Simulation summary

With DFT-PBEsol, we obtain for TaW in P4/nmm (2 + 2 superlattice) a ρ0 × λ (∥ c) of 7.778 10⁻¹⁶ Ω m².
With DFT-PBE, we obtain for cubic titanium hydride (+2% biaxial strain in the (001) plane) a ρ0 × λ (∥ c) of 13.97 10⁻¹⁶ Ω m², an E_strain of -1.968 meV/atom and a half-trace of the in-plane stress tensor (compression negative) of -0.513 GPa.
Calculations on ε-HfH2 in I4/mmm (+1.6% biaxial strain in the (001) plane) with DFT-r2SCAN yield a ρ0 × λ (∥ c) of 19.27 10⁻¹⁶ Ω m², an E_strain of 3.156 meV/atom and a half-trace of the in-plane stress tensor (compression negative) of 3.573 GPa.
Calculations on breithauptite (nickel antimonide) in P63/mmc with DFT-PBEsol yield a ρ0 × λ (∥ c) of 10.21 10⁻¹⁶ Ω m².
With DFT-r2SCAN, we obtain for AgCuSb2 in P-3m1 (remark: doubtful) a ρ0 × λ (∥ c) of 12.43 10⁻¹⁶ Ω m².
With DFT-r2SCAN, we obtain for NbRu3Al2 in P-3m1 a ρ0 × λ (∥ c) of 17.06 10⁻¹⁶ Ω m².
Calculations on TaMo in P4/nmm (2 + 2 superlattice) with DFT-r2SCAN yield a ρ0 × λ (∥ c) of 8.119 10⁻¹⁶ Ω m².
With optB88-vdW, we obtain for beryllium in P63/mmc a ρ0 × λ (∥ c) of 25.74 10⁻¹⁶ Ω m².
Calculations on hcp zinc in P63/mmc (+2.4% biaxial strain in the (0001) plane, other dimensions held) with PBEsol+D3(BJ) yield a ρ0 × λ (∥ c) of 6.377 10⁻¹⁶ Ω m², an E_strain of 10.85 meV/atom and a half-trace of the in-plane stress tensor (compression negative) of 5.458 GPa.
With DFT-PBEsol, we obtain for Pt2Al3 in P-3m1 a ρ0 × λ (∥ c) of 27.18 10⁻¹⁶ Ω m².
With DFT-r2SCAN, we obtain for Zr2NbCN2 in P-3m1 a ρ0 × λ (∥ c) of 12.57 10⁻¹⁶ Ω m².
Calculations on lithium zinc antimonide in P4/nmm with DFT-PBEsol yield a ρ0 × λ (∥ c) of 250.3 10⁻¹⁶ Ω m².
With DFT-PBEsol, we obtain for C15 HfW2 in Fd-3m (+1% uniaxial strain along [111]) a ρ0 × λ (∥ c) of 14.88 10⁻¹⁶ Ω m², an E_strain of 1.528 meV/atom and a σ (uniaxial, tension positive) of 2.760 GPa.
Calculations on rock-salt scandium arsenide in Fm-3m (-2% biaxial strain in the (001) plane) with DFT-r2SCAN yield a ρ0 × λ (∥ c) of 51.19 10⁻¹⁶ Ω m², an E_strain of 12.41 meV/atom and a half-trace of the in-plane stress tensor (compression negative) of -5.120 GPa.
Calculations on L12 trinickel silicide (+0.8% uniaxial strain along [111]) with DFT-PBEsol yield a ρ0 × λ (∥ c) of 25.06 10⁻¹⁶ Ω m², an E_strain of 0.757 meV/atom and a σ (uniaxial, tension positive) of 2.883 GPa.
With DFT-PBEsol, we obtain for L11 PtCu in R-3m (+3% biaxial strain in the (0001) plane, other dimensions held) a ρ0 × λ (∥ c) of 17.81 10⁻¹⁶ Ω m², an E_strain of 36.72 meV/atom and a half-trace of the in-plane stress tensor (compression negative) of 13.50 GPa.
With DFT-r2SCAN, we obtain for Ti2NbCN2 in I4mm a ρ0 × λ (∥ c) of 21.37 10⁻¹⁶ Ω m².
Calculations on YRu2Si2 in I4/mmm with DFT-r2SCAN yield a ρ0 × λ (∥ c) of 9.995 10⁻¹⁶ Ω m².
Calculations on LaNi2P2 in I4/mmm with DFT-r2SCAN yield a ρ0 × λ (∥ c) of 12.93 10⁻¹⁶ Ω m².
With DFT-r2SCAN, we obtain for HfNbN in P4/nmm (on the lattice of TaNbN) a ρ0 × λ (∥ c) of 17.01 10⁻¹⁶ Ω m².
With PW91, we obtain for hcp Mg in P63/mmc a ρ0 × λ (∥ c) of 8.830 10⁻¹⁶ Ω m².
With RPBE, we obtain for In in I4/mmm a ρ0 × λ (∥ c) of 7.867 10⁻¹⁶ Ω m².
Calculations on TaTi2C3 in P-3m1 (on the lattice of ZrTi2C3) with DFT-r2SCAN yield a ρ0 × λ (∥ c) of 12.12 10⁻¹⁶ Ω m².
With DFT-r2SCAN, we obtain for ZrC2 in P6/mmm a ρ0 × λ (∥ c) of 9.726 10⁻¹⁶ Ω m².
With DFT-PBEsol, we obtain for L12 Ni3Ge (+2.4% uniaxial strain along [111]) a ρ0 × λ (∥ c) of 27.47 10⁻¹⁶ Ω m², an E_strain of 5.803 meV/atom and a σ (uniaxial, tension positive) of 6.913 GPa.
With DFT-r2SCAN, we obtain for hexagonal close-packed rhenium a ρ0 × λ (∥ c) of 4.574 10⁻¹⁶ Ω m².
Calculations on RhPtCuAl3 in P4mm with DFT-PBEsol yield a ρ0 × λ (∥ c) of 16.70 10⁻¹⁶ Ω m².
With DFT-r2SCAN, we obtain for TiCuAl2 in P3m1 a ρ0 × λ (∥ c) of 19.06 10⁻¹⁶ Ω m².
With DFT-PBEsol, we obtain for TiWN2 in P-6m2 a ρ0 × λ (∥ c) of 73.35 10⁻¹⁶ Ω m².
With DFT-r2SCAN, we obtain for diyttrium carbide electride in R-3m a ρ0 × λ (∥ c) of 53.37 10⁻¹⁶ Ω m².
Calculations on ZrS in P4/nmm with DFT-PBEsol yield a ρ0 × λ (∥ c) of 20.22 10⁻¹⁶ Ω m².
With DFT-PBEsol, we obtain for Al3N2As in P3m1 a ρ0 × λ (∥ c) of 24.09 10⁻¹⁶ Ω m².